First-principles data

According to r²SCAN, an O atom (bonded to 1 In, 1 Ga and 1 Zn; 3.63 Å from the defect) at an O vacancy holding one H (charge -1; as H on metal; the missing O was bonded to 2 In, 1 Ga and 1 Zn; nearest metals Zn at 1.8 Å, In at 1.8 Å, Ga at 1.9 Å, In at 2.7 Å and Ga at 3.3 Å) in amorphous InGaZnO4 (cooled at 270 K/ps) (remark: not checked against measurements; a learned potential made the glass; it may ionize in a larger cell; metals trap two of the electrons, and in HSE06 such forms are almost never as stable as charge +1; includes a lasting rearrangement of the glass; without the cell's charged background, about 0.2 eV higher per unit of positive charge; with the core hole its sign may differ) has an initial-state O 1s binding-energy shift (relative to its element's mean in the defect-free film) of 0.23 eV and an initial-state O 1s binding-energy shift (relative to the same atom without the defect) of 0.24 eV.